formula  space group  theory  result
PtSn  Pnma  r²SCAN  Pt-5d N(EF) per eV per Pt atom 0.16; Sn-5s N(EF) per eV per Sn atom 0.072; Sn-5p N(EF) per eV per Sn atom 0.17
CaAsO3  Cmcm, #63  r²SCAN  Ca-3d N(EF) per eV per Ca atom 0.007; As-4s N(EF) per eV per As atom 0.071; As-4p N(EF) per eV per As atom 0.075; O-2p N(EF) per eV per O atom 0.041
Ag2Au3F6  R-3c, #167  r²SCAN  Ag-4d N(EF) per eV per Ag atom 0.29; Au-5d N(EF) per eV per Au atom 0.78; F-2p N(EF) per eV per F atom 0.16
Sr2Pd4ZnAs3  P-4m2  r²SCAN  Sr-4d N(EF) per eV per Sr atom 0.38; Pd-4d N(EF) per eV per Pd atom 0.39; Zn-3d N(EF) per eV per Zn atom 0.007; As-4s N(EF) per eV per As atom 0.049; As-4p N(EF) per eV per As atom 0.57
LaAu2As2  I4/mmm, #139  r²SCAN  La-5d N(EF) per eV per La atom 0.46; La-4f N(EF) per eV per La atom 0.16; Au-5d N(EF) per eV per Au atom 0.13; As-4s N(EF) per eV per As atom 0.035; As-4p N(EF) per eV per As atom 0.44
GdYbRh2B2N2  P4mm, #99  r²SCAN  Gd-5d N(EF) per eV per Gd atom 0.18; Gd-4f N(EF) per eV per Gd atom 0.021; Yb-5d N(EF) per eV per Yb atom 0.14; Yb-4f N(EF) per eV per Yb atom 3.39; Rh-4d N(EF) per eV per Rh atom 0.39; B-2p N(EF) per eV per B atom 0.19
FePt5  Amm2, #38  r²SCAN  Fe-3d N(EF) per eV per Fe atom 0.59; Pt-5d N(EF) per eV per Pt atom 0.80
Pt7InB2  C222, #21  r²SCAN  Pt-5d N(EF) per eV per Pt atom 0.40; In-5s N(EF) per eV per In atom 0.13; In-5p N(EF) per eV per In atom 0.17; B-2p N(EF) per eV per B atom 0.18
MnPdGe  P-62m  r²SCAN  Mn-3d N(EF) per eV per Mn atom 0.36; Pd-4d N(EF) per eV per Pd atom 0.28; Ge-4s N(EF) per eV per Ge atom 0.062; Ge-4p N(EF) per eV per Ge atom 0.43
NiPdPtAl  Pmmm  r²SCAN  Ni-3d N(EF) per eV per Ni atom 1.00; Pd-4d N(EF) per eV per Pd atom 0.35; Pt-5d N(EF) per eV per Pt atom 0.40; Al-3p N(EF) per eV per Al atom 0.11
CaAg4ZnIn2  R-3m, #166  r²SCAN  Ca-3d N(EF) per eV per Ca atom 0.47; Ag-4d N(EF) per eV per Ag atom 0.048; Zn-3d N(EF) per eV per Zn atom 0.005; In-5s N(EF) per eV per In atom 0.063; In-5p N(EF) per eV per In atom 0.58
LiZr5P6  C2/m  r²SCAN  Zr-4d N(EF) per eV per Zr atom 0.59; P-3p N(EF) per eV per P atom 0.13
Sr2RuCuN  P4/mmm, #123  r²SCAN  Sr-4d N(EF) per eV per Sr atom 0.34; Ru-4d N(EF) per eV per Ru atom 0.58; Cu-3d N(EF) per eV per Cu atom 0.031; N-2p N(EF) per eV per N atom 0.17
Ca2AgGe2  P4/mbm  r²SCAN  Ca-3d N(EF) per eV per Ca atom 0.33; Ag-4d N(EF) per eV per Ag atom 0.095; Ge-4s N(EF) per eV per Ge atom 0.024; Ge-4p N(EF) per eV per Ge atom 0.56
Ba2Pt6SiAs  R-3m, #166  r²SCAN  Ba-5d N(EF) per eV per Ba atom 0.28; Pt-5d N(EF) per eV per Pt atom 0.27; Si-3p N(EF) per eV per Si atom 0.39; As-4s N(EF) per eV per As atom 0.084; As-4p N(EF) per eV per As atom 0.15
LaZn2GaGe  P4/nmm, #129  r²SCAN  La-5d N(EF) per eV per La atom 0.26; La-4f N(EF) per eV per La atom 0.072; Zn-3d N(EF) per eV per Zn atom 0.006; Ga-4s N(EF) per eV per Ga atom 0.047; Ga-4p N(EF) per eV per Ga atom 0.16; Ge-4s N(EF) per eV per Ge atom 0.008